DFT results

r²SCAN+rVV10 predicts that rhombohedral BiCmTe₃ (R3m) has a total magnetic moment of 7 μB per formula unit and a saturation magnetic polarisation J_s of 0.46 T.